Task: estimate the HSE06 result for ordered Mg0.8Zn0.2O (Cmcm, orthorhombic).
Answer: E_f -2.5 eV/atom

Q: What does r²SCAN give for MgIn2SiAs4 (I-42m)?
A: The bulk elastic modulus is 61 GPa.

Q: What does r²SCAN+rVV10 give for CuHgBe2GaTe5 (C2221, orthorhombic)?
A: The crystal density is 6.19 g/cc, the formation energy with respect to competing phases is 33 meV/atom and the E_coh per atom is 3.12 eV/atom.

Q: What does r²SCAN give for CuBe2AlS4 (Pmn21, orthorhombic)?
A: The calculated electronic band gap is 3.2 eV.